Simulation summary

compound; case; theory; remark; result
gaseous RuH4F; -; ωB97M-V//ωB97X-D3(BJ); -; spin multiplicity of the ground state 2
gaseous Co(CH3N(CH3)NH)(acac); acac: acetylacetonate; ωB97M-V//ωB97X-D3(BJ); a ground state's spin is unsure; spin multiplicity of the ground state 4
gaseous CoCp(chd)⁺; cation of: (1,3-cyclohexadiene)(cyclopentadienyl)cobalt; ωB97M-V//ωB97X-D3(BJ); -; ground-state spin multiplicity (2S + 1) 2
gaseous RhH(PH2)Cl3; -; ωB97M-V//ωB97X-D3(BJ); "a ground state's spin is unsure; a species has a lower, rearranged form"; spin multiplicity of the ground state 1